{"formula": "In-Zn-O in the amorphous phase (In:Zn at. ratio 1:3)", "case": "O atom (bonded to 1 In and 3 Zn; to 4 Zn without the defect; 3.60 Å from the defect) at an O vacancy (charge +2; the missing O was bonded to 1 In and 3 Zn; nearest metals In at 2.1 Å, Zn at 2.3 Å, Zn at 2.7 Å, Zn at 3.1 Å and Zn at 3.2 Å)", "xc": "HSE06 on r2SCAN geometries", "remark": "such values missed their lab check; a learned potential made the glass", "¹⁷O quadrupole coupling C_Q (eQV_zz/h) [MHz]": 3.90}
{"formula": "gas-phase reaction PdCp(allyl) + NH3 → Pd(allyl)(NH2) + CpH", "xc": "ωB97M-V//PBE0-D3(BJ)", "remark": "not checked against measurements; the saddle lies below the separated products; the barrier from the reactants' complex may be much higher", "H_TS − ΣH(separated reactants) at 298 K, one step [kJ/mol]": 88.9, "Gibbs free energy of activation at 298 K and 1 bar (one step, relative to separated reactants) [kJ/mol]": 135, "Gibbs free energy of activation at 500 K and 1 bar (one step, relative to separated reactants) [kJ/mol]": 166, "Gibbs free energy of activation at 700 K and 1 bar (one step, relative to separated reactants) [kJ/mol]": 197}
{"formula": "Al at the coherent Cu(111)/bilayer h-BN interface", "case": "solute on the most open Cu site, one per 0.66 nm², 1:1 cell match, 0° rotation, BN strain 0.7% and 0.7%", "xc": "r2SCAN+rVV10", "remark": "not checked against measurements; an idealized interface, with no sites tried inside the BN", "E_seg vs. substitutional solute in bulk Cu (E_seg < 0: segregation favored) [eV]": -0.09}
{"formula": "gas-phase reaction YFCl2 → YCl2 + F", "xc": "ωB97M-V//PBE0-D3(BJ)", "remark": "not checked against measurements", "BDE at 298 K [kJ/mol]": 664.2, "reaction Gibbs free energy at 298 K and 1 bar [kJ/mol]": 626, "reaction Gibbs free energy at 500 K and 1 bar [kJ/mol]": 599, "reaction Gibbs free energy at 700 K and 1 bar [kJ/mol]": 572}
{"formula": "clean (110) surface of InP", "case": "O atom (bonded to C, and to In of the surface) of intact adsorbed acetic acid, surface coverage 0.68 nm⁻²", "xc": "HSE06 ΔSCF on r2SCAN+rVV10 geometries", "remark": "not checked against measurements; less sure, as electrons probably drifted into a level that the hole pulls down", "O 1s core-level shift with respect to C-bound O in gaseous AcOH [eV]": -0.62}
{"formula": "Br atom elimination from PtBr(CO) upon gas-phase electron capture to leave the Pt(CO)⁻ anion", "xc": "CCSD(T)//ωB97X-D3(BJ)", "remark": "not checked against measurements", "thermochemical threshold at 0 K [eV]": 1.29}
{"formula": "gas-phase silylation reaction In(CH₃)₃ + SiH₂Cl₂ → In(SiHCl₂)(CH₃)₂ + CH₄", "xc": "CCSD(T)//ωB97X-D3(BJ)", "remark": "not checked against measurements; its basis overbinds saddles with such heavy atoms, so the barrier is probably too low", "enthalpic barrier at 298 K from infinitely separated reactants along the singlet reaction path [kJ/mol]": 140.6}
{"formula": "gas-phase reaction AuCl(PEt3) → AuCl + PEt3", "xc": "ωB97M-V//PBE0-D3(BJ)", "remark": "this method missed its lab check", "BDE at 298 K [kJ/mol]": 291.6, "reaction Gibbs free energy at 298 K and 1 bar [kJ/mol]": 243, "reaction Gibbs free energy at 500 K and 1 bar [kJ/mol]": 207, "reaction Gibbs free energy at 700 K and 1 bar [kJ/mol]": 172}
{"formula": "a-InGaZnO₄ (low density, 5.53 g/cc)", "case": "O atom (bonded to 1 In, 1 Ga and 2 Zn; 3.54 Å from the defect) at interstitial H (charge -1; as a hydroxyl; nearest metals Zn at 2.6 Å, In at 2.8 Å, Ga at 2.9 Å, Ga at 2.9 Å and In at 3.1 Å)", "xc": "DFT (r2SCAN)", "remark": "such values missed their lab check; a learned potential made the glass; it may ionize in a larger cell; metals trap two of the electrons, and in HSE06 such forms are almost never as stable as charge +1", "¹⁷O quadrupole coupling C_Q (eQV_zz/h) [MHz]": 3.39, "electric-field-gradient (EFG) asymmetry η": 0.12}
{"formula": "one added water molecule (whole or as two hydroxyls) in amorphous In-Ga oxide (In:Ga = 1:1)", "case": "at a site beside a void where it rests at charge 0 as two hydroxyls, with O bonded to In at 2.15 Å, Ga at 2.19 Å, In at 2.34 Å, and O bonded to In at 2.21 Å, In at 2.29 Å, Fermi level at the conduction band minimum, against water vapour", "xc": "hybrid DFT (HSE06)", "remark": "a learned potential made the glass; not checked against measurements, and a related check on crystals missed; without dispersion; one site in one model", "defect formation energy, q = 0 [eV]": -0.87}
{"formula": "clean Al(111) surface", "case": "surface Al atom (bonded to 6 Al, and to N of the adsorbate; 0.3 Å above the adsorbate-free surface's top heavy atom) beside the adsorbed product of the step SiMe3* → SiMe2* + Me* (earlier: SiMe3(NMe2) dissociates at its bond to NMe2), surface coverage 0.91 nm⁻²", "xc": "r2SCAN on r2SCAN+rVV10 geometries", "remark": "the product may have lower forms", "Bader charge on Al in the ground state [e]": 0.74, "Bader charge of Al with the core hole (hole charge included) [e]": -0.40}
{"formula": "bare TiN(100) versus methylated amorphous SiO2 (a model of SiOCH), with 2.8 Si-CH3 and 1.4 OH per nm²", "case": "initial uptake of bis(ethylcyclopentadienyl)ruthenium after the inhibitor pyrrole (100 Pa; a full layer wherever it stays), at 10 Pa precursor", "xc": "transition-state theory on r2SCAN+rVV10 (no better than guessing on published processes)", "remark": "this method missed its lab check on sticking probabilities; first steps on ideal surfaces, not a film's selectivity; one patch of a glass that a learned potential made; the limits are for a further step that takes 1 s or no time; the slab may have a lower form; this approach missed its lab check on selectivity; uptake on SiOCH may be too high; uptake on TiN(100) is rough", "lower limit of log10 of the uptake rate on TiN(100) over that on SiOCH at 150 °C": -17.1, "lower limit of log10 of the uptake rate on TiN(100) over that on SiOCH at 250 °C": -13.9, "lower limit of log10 of the uptake rate on TiN(100) over that on SiOCH at 350 °C": -14.5, "upper estimate of the log10 relative uptake rate, TiN (100) versus SiOCH, at 150 °C": -5.9, "upper estimate of the log10 relative uptake rate, TiN (100) versus SiOCH, at 250 °C": -5.6, "upper estimate of the log10 relative uptake rate, TiN (100) versus SiOCH, at 350 °C": -5.4}
{"formula": "gas-phase reaction SiMe3(vinyl) → SiHMe3 + C2H2", "xc": "PBE0-D3(BJ)", "magnitude of the imaginary vibrational frequency at the first-order saddle point [1/cm]": 585, "d_TS(C-H), breaking bond [Å]": 1.281, "d_TS(Si-C), breaking bond [Å]": 3.088, "TS Si-H bond distance (bond being made) [Å]": 1.677}
{"formula": "pseudomorphic gold on iron (100)", "case": "θ = 1 ML", "xc": "r2SCAN+rVV10", "vacuum level relative to the Fermi level [eV]": 4.96, "closest film–substrate contact to Fe, first film layer [Å]": 2.70, "Bader charge per atom in the first layer [e]": -0.38, "size of the outermost atomic layer's Hirshfeld spin moment, per atom [μB]": 0.08, "surface-layer d-band centre with respect to the Fermi level [eV]": -4.19}
{"formula": "amorphous SiO₂ with a surface F coverage of 4.1 nm⁻²", "case": "etch step (*O)2SiF2 + CH3F(g) → (*O)SiF3 + *OCH3 (CH3F breaking the Si-O back bond), Si center, neighbors before reaction F (1.56 Å), F (1.58 Å), O (1.60 Å) and O (1.61 Å), scission of the 1.61 Å bond, 1.45 nm² cell", "xc": "r2SCAN+rVV10", "remark": "one patch of a glass that a learned potential made; one site of one small amorphous model; the surface is metastable, as it has a lower form", "ΔE_ZPE, adsorbed reactant to TS [eV]": -0.03, "transition-state ZPVE relative to that of the separated reactants [eV]": -0.01, "zero-point energy term in the adsorption energy of the pre-reaction complex [eV]": 0.03, "ZPE correction to the reaction energy (separated reactants → product) [eV]": 0.07}
{"formula": "wurtzite GaN", "sg": "P63mc", "case": "Fe on Ga's site next to a vacancy of N, charge +3, spin 5/2, about C3v symmetry, nucleus: Fe with 4 N at 1.90 to 2.33 Å and 3 Ga at 2.71 Å, part of the defect and with the most spin", "xc": "r2SCAN on HSE06 geometries", "remark": "transition-metal guests' couplings missed their lab check; the orbital term is left out, and may be large", "⁵⁷Fe Fermi contact coupling [MHz]": 0.71, "anisotropic ⁵⁷Fe hyperfine coupling constant b (A∥ = a + 2b) [MHz]": -0.43}
{"formula": "amorphous In-Ga-Zn oxide (In:Ga:Zn = 2:3:1)", "case": "O atom (bonded to 2 Ga and 1 Zn; 3.98 Å from the defect) at interstitial H (charge +1; as a hydroxyl; nearest metals Ga at 2.6 Å, Zn at 2.6 Å, Ga at 2.6 Å, Ga at 2.9 Å and Ga at 3.3 Å)", "xc": "DFT (r2SCAN)", "remark": "such values missed their lab check; a learned potential made the glass", "¹⁷O quadrupole coupling C_Q (eQV_zz/h) [MHz]": -4.32, "electric-field-gradient (EFG) asymmetry η": 0.89}
{"formula": "a Si dangling bond (backed by three O) near the interface of SiO2 on Si(001) (model 2)", "case": "2.6 Å into the amorphous SiO2 from interface 1, total charge 0, reaction: Si• + H2 → Si-H + H", "xc": "LC-ωPBE", "remark": "one path at one site in one model; the reactants have a lower arrangement; the same calculation in HSE06 missed its lab check", "activation energy of the forward reaction [eV]": 0.49}
{"formula": "dipolar dissociation (DD) channel e⁻ + BH₃ → H⁻ + [BH₂]⁺ + e⁻ (gas phase)", "xc": "ωB97M-V//ωB97X-D3(BJ)", "remark": "not checked against measurements", "thermochemical threshold at 0 K [eV]": 11.92}
{"formula": "antipolar o-ZrO₂ (211) film (Pbca, freestanding, 5 cation layers thick)", "case": "indexed with a = 10.1 Å, b = 5.3 Å, c = 5.1 Å, coverage of 4 H₂O per 91 Å² on each surface", "xc": "r2SCAN+rVV10", "remark": "not checked against measurements", "mean effective coordination number CN_eff for cation plane 1 from the top surface and its counterpart from the bottom surface": 6.6, "mean effective coordination number CN_eff for cation plane 2 from the top surface and its counterpart from the bottom surface": 6.8, "mean effective coordination number CN_eff for cation plane 3 from the top surface and its counterpart from the bottom surface": 6.8}
{"formula": "SiH3SiH2 adsorbed on Si-terminated C54-TiSi2(111) precovered with 8.8 Si per nm²", "case": "1.36 nm² cell", "xc": "rev-vdW-DF2", "remark": "this method missed its lab check on clean surfaces", "formation energy referenced to gas-phase SiH₄ and H₂ [eV]": -0.67, "adsorption energy penalty vs. the clean surface (positive = weaker binding) [eV]": -0.14}
{"formula": "[Ni(H₂O)₆]²⁺ + C₄H₅NO₄²⁻ = [Ni(C₄H₅NO₄)(H₂O)₃] + 3 H₂O (aqueous)", "case": "ligand, in any protonation state: iminodiacetate", "xc": "LC-ωPBE-D3(BJ)/SMD//B3LYP-D4 with no outer waters", "remark": "the same calculation in ωB97M-V/SMD missed its lab check; the method's mean absolute error on like measurements is 8.8 log units", "log10 of the stability constant at 25 °C": 24.7}
{"formula": "gas-phase dissociative electron attachment e⁻ + MoCl4(OtBu) → MoCl3(OtBu)⁻ + Cl", "xc": "ωB97M-V//ωB97X-D3(BJ)", "remark": "not checked against measurements; far from the other functionals", "thermochemical threshold at 0 K [eV]": -0.07}
{"formula": "bare (001)-oriented monoclinic HfO₂ surface", "case": "ordered monolayer of the amine C8H19N (R-NH2 → RNH2*, R = octyl), molecular coverage 2.53 nm⁻², 2 per periodic cell", "xc": "r2SCAN+rVV10 on rev-vdW-DF2 geometries", "remark": "not checked against measurements; includes a rearrangement of the surface", "monolayer formation energy per molecule from the uncoated substrate and the vapor (negative values favorable) [eV]": -2.50}